First-principles data

We ran DFT (r2SCAN) on Sc3Ce2Si4 (space group Pnma) and found that its magnetic polarization J is 0.19 T and its spin polarization at the Fermi level is 56 %.
We ran DFT (r2SCAN) on Sn4Sc4La5 (space group I4/m) and found that its magnetic polarization J is 0.19 T and its spin polarization at the Fermi level is 15 %.
We ran DFT (r2SCAN) on MgCa2SbO6 (space group P21/c) and found that its magnetic polarization J is 0.097 T and its spin polarization at the Fermi level is -100 %.
When MnBa4As4 (space group P42/nmc) is calculated with r2SCAN+rVV10, the magnetic polarization J is 0.12 T and the spin polarization at the Fermi level is 98 %.
When ZrPa8S17 (space group C2/m) is calculated with DFT (r2SCAN), the magnetic polarization J is 0.20 T and the spin polarization at the Fermi level is 100 %.
When Ni14MgY3 (space group R3m) is calculated with DFT (r2SCAN), the magnetic polarization J is 0.20 T and the spin polarization at the Fermi level is -44 %.
We ran DFT (r2SCAN) on PtNi3 (space group I4/mmm) and found that its magnetic polarization J is 0.68 T and its spin polarization at the Fermi level is -75 %. When Ni0.75Pt0.25 (alloy) is measured, the saturation moment per atom is 0.44 μB.
We ran DFT (r2SCAN) on Cr3Mn3S8 (space group R-3m) and found that its magnetic polarization J is 0.58 T and its spin polarization at the Fermi level is 100 %.
When Cr2MnCo (space group Pmmm) is calculated with DFT (r2SCAN), the magnetic polarization J is 0.96 T and the spin polarization at the Fermi level is 81 %.
When RuGdEuH6 (space group F-43m) is calculated with DFT (r2SCAN), the magnetic polarization J is 1.77 T and the spin polarization at the Fermi level is 29 %.
We ran DFT (r2SCAN) on fcc elemental iron (space group Fm-3m) and found that its magnetic polarization J is 2.70 T and its spin polarization at the Fermi level is -65 %. In experiments on Fe (fcc, Fm-3m), the saturation moment per atom is 2.5 μB (film, metastable fcc, epitaxial, high-spin, lattice constant 3.65 A).
We ran DFT (r2SCAN) on Rh4Sr3Sb4 (space group I-43m) and found that its magnetic polarization J is 0.082 T and its spin polarization at the Fermi level is 36 %.
We ran DFT (r2SCAN) on Pu3Cl3F5 (space group P-62m) and found that its magnetic polarization J is 0.72 T and its spin polarization at the Fermi level is 100 %.
When Ba2KF6 (space group Immm) is calculated with DFT (r2SCAN), the magnetic polarization J is 0.065 T and the spin polarization at the Fermi level is -100 %.
We ran DFT (r2SCAN) on TiInSe2 (space group P-6m2) and found that its magnetic polarization J is 0.067 T and its spin polarization at the Fermi level is 66 %.
When CoCeGe (space group P4/nmm) is calculated with DFT (r2SCAN), the magnetic polarization J is 0.039 T and the spin polarization at the Fermi level is -43 %.